Compound, Symmetry, Method, Remark, Result
TaNb2Zn, "P4mm, no. 99", r2SCAN, -, 5d orbital population per Ta atom (occupied states) 4.1; band center ε_5d − EF of occupied Ta states -1.89 eV; 4d orbital population per Nb atom (occupied states) 4.4; band center ε_4d − EF of occupied Nb states -1.83 eV; 3d orbital population per Zn atom (occupied states) 9.9; band center ε_3d − EF of occupied Zn states -7.20 eV
Tm2Cu2O5, Pna21, r²SCAN shifted to the HSE06 gap, 4f levels left out, lowest photon energy with direct absorption coefficient α_dir ≥ 1 μm⁻¹ 3.66 eV; computed onset–gap separation (E_onset − E_gap) 0.04 eV; lowest photon energy with direct absorption coefficient α_dir ≥ 10 μm⁻¹ 4.34 eV; direct optical absorption coefficient α at λ = 589 nm 0.00 per μm; ideal solar cell efficiency for a 0.5 μm thick absorber with direct absorption only 0.6 %
LaZn2GaAl, "Imm2, no. 44", r2SCAN, -, incompressibility 80 GPa
TaRhPtCu, "I-4m2, no. 119", r2SCAN, -, mean atomic volume 14.4 Å3/atom
Sr2Pd5P2, P4/mmm, r2SCAN, -, 4d orbital population per Pd atom (occupied states) 9.4; band center ε_4d − EF of occupied Pd states -2.92 eV; 3p orbital population per P atom (occupied states) 3.8; band center ε_3p − EF of occupied P states -4.24 eV
Na2MgSi, "P63/mmc, no. 194", r2SCAN, -, E_form -0.09 eV per atom
BaAuAmSe3, "Cmcm, no. 63", HSE06, -, computed minimum direct energy gap 0.91 eV
Ni4Rh, "I4/mmm, no. 139", r2SCAN, -, average Bader charge of Ni 0.04 e; average Bader charge of Rh -0.17 e
SrAu4Zn2Al, R-3m, r2SCAN, -, lightness (L*) 85; CIELAB a* 3; yellowness (b*) -2; chroma (C*ab) 4
Sr2Pt12Ge7, "P-6, no. 174", r2SCAN, -, worst-axis ρ0λ 33.1 ×10⁻¹⁶ Ω m²
K3NaU3S8, R-3m, HSE06, -, computed minimum direct energy gap 2.47 eV
Sr2InGa3Al4, "P-4m2, no. 115", r2SCAN, -, absorptive part ε2 of the interband dielectric function averaged from 800 to 2500 nm 23
NiPdAu2, "P4/mmm, no. 123", r2SCAN, -, average Bader charge of Ni 0.43 e; average Bader charge of Pd 0.05 e; average Bader charge of Au -0.24 e
C12H16CdN2O10, "P-1, no. 2", r²SCAN + SOC, -, spin splitting ΔEVB 0.00 meV; k-linear spin-splitting coefficient of the valence band 0.00 eV Å; spin-splitting energy ΔE (CB) 0.00 meV; CB spin-splitting coefficient α 0.00 eV Å
Li2Tl3NpF9, "P-3m1, no. 164", r2SCAN, -, magnetic moment on the neptunium atom 2.57 μB
C20H16Cl2N2O4Zn2, "P-1, no. 2", r²SCAN+rVV10, -, electron effective mass parallel to the layers 3.9 m₀; m*_DOS (electrons) 7.5 m₀; effective density of states in the conduction band at 300 K 5.1e+20 per cm³; energy separation to the next conduction band 0.49 eV; hole effective mass mh* 16 m₀; effective mass of holes within the layers 17 m₀
NaBaZrF7, "Pnma, no. 62", r2SCAN, -, incompressibility 53 GPa
Ca6Pt2O, "P21/c, no. 14", r2SCAN, -, oxygen electric field gradient (Vzz) 1.59 ×10²¹ V/m²; ηQ(O) 0.66; unsigned quadrupole coupling constant (QCC) of O 0.984 MHz; max. NQR freq. (O) 0.275 MHz
C14H10N2O9Zn, C2/c, r²SCAN+rVV10, -, E_form -0.58 eV per atom
RbTlWCl6, "P-31c, no. 163", HSE06, -, highest W on-site moment magnitude within atom-centered spheres 1.22 μB
SrAgZn3, "Cmcm, no. 63", r2SCAN, -, intensity reflection coefficient at 450 nm 72 %; intensity reflection coefficient at 550 nm 73 %; intensity reflection coefficient at 633 nm 77 %; intensity reflection coefficient at 650 nm 77 %
rhodium diselenide, "Pnnm, no. 58", r2SCAN, -, small-sphere absorption in water over the 400–700 nm range 9.2 μm²/μm³; small-sphere absorption in water over the 700–1350 nm range 9.5 μm²/μm³
Fe(H2PO4)3, "R-3c, no. 167", r²SCAN+U shifted to the HSE06 gap, -, lowest photon energy with direct absorption coefficient α_dir ≥ 1 μm⁻¹ 4.40 eV; computed onset–gap separation (E_onset − E_gap) 0.01 eV; lowest photon energy with direct absorption coefficient α_dir ≥ 10 μm⁻¹ 4.75 eV; direct optical absorption coefficient α at λ = 589 nm 0.00 per μm; ideal solar cell efficiency for a 0.5 μm thick absorber with direct absorption only 0.0 %
Sr2NiRhO6, "P21/c, no. 14", r²SCAN+U, -, Pugh's ratio B/G 2.51; P-wave velocity VP 6.13 km/s; transverse acoustic velocity 3.13 km/s; average elastic wave velocity vm 3.50 km/s; Debye temperature 455 K; amorphous limit of the lattice thermal conductivity 1.3 W/m-K
K2AcIO6, "Fm-3m, no. 225", r2SCAN, -, potassium electric field gradient (Vzz) 0.00 ×10²¹ V/m²; actinium electric field gradient (Vzz) 0.00 ×10²¹ V/m²; iodine electric field gradient (Vzz) 0.00 ×10²¹ V/m²; oxygen electric field gradient (Vzz) 13.8 ×10²¹ V/m²; ηQ(O) 0.00; unsigned quadrupole coupling constant (QCC) of O 8.56 MHz
Rb2NaAlCl6, "Fm-3m, no. 225", r²SCAN+rVV10, -, mean Bader atomic volume of rubidium 27.5 Å^3; mean Bader atomic volume of sodium 8.4 Å^3; mean Bader atomic volume of aluminum 4.1 Å^3; mean Bader atomic volume of chlorine 30.6 Å^3
SrCa2SiO, "P4/mmm, no. 123", r2SCAN, -, small-sphere absorption in water over the 400–700 nm range 12 μm²/μm³; small-sphere absorption in water over the 700–1350 nm range 4.3 μm²/μm³
calcium hydroxide-II, -, r²SCAN shifted to the HSE06 gap, -, lowest photon energy with direct absorption coefficient α_dir ≥ 1 μm⁻¹ 6.38 eV; computed onset–gap separation (E_onset − E_gap) 0.08 eV; lowest photon energy with direct absorption coefficient α_dir ≥ 10 μm⁻¹ 7.46 eV; direct optical absorption coefficient α at λ = 589 nm 0.00 per μm; ideal solar cell efficiency for a 0.5 μm thick absorber with direct absorption only 0.0 %
Ti9InGa2, P4/mmm, r2SCAN, -, Ti 3d partial density of states at the Fermi level per eV per Ti atom 0.95; In 5s partial density of states at the Fermi level per eV per In atom 0.011; In 5p partial density of states at the Fermi level per eV per In atom 0.17; Ga 4s partial density of states at the Fermi level per eV per Ga atom 0.011; Ga 4p partial density of states at the Fermi level per eV per Ga atom 0.17
BaSr3Pd, "Cmc21, no. 36", r²SCAN+rVV10, -, barium electric field gradient (Vzz) -2.47 ×10²¹ V/m²; ηQ(Ba) 0.69; unsigned quadrupole coupling constant (QCC) of Ba 14.1 MHz; max. NQR freq. (Ba) 7.60 MHz; palladium electric field gradient (Vzz) 3.64 ×10²¹ V/m²; ηQ(Pd) 0.38
AgFeO3, "R-3, no. 148", r²SCAN+U, -, logarithmic volume derivative of the magnetic moment -0.12; bulk modulus 165 GPa
EuPd2Si2, "I4/mmm, no. 139", r2SCAN, -, E_form -0.85 eV per atom